Calculated properties

TlNbOBr4 (C2, #5), 2D form, 2 ML by optB88-vdW → valence band maximum below the vacuum level 6.94 eV
MgZn2F6 (P-31m, #162), (10-10) face, 8.8 Å thick film by HSE06 hybrid DFT → valence band maximum below the vacuum level 9.35 eV
KCuTe (P63/mmc), (11-20) surface, 6.6 Å film by HSE06 hybrid DFT → valence band maximum below the vacuum level 4.87 eV
MgCdHg2Te4 (R3m, #160), (11-20) face, 6.9 Å thick film by HSE06 hybrid DFT → valence band maximum below the vacuum level 5.58 eV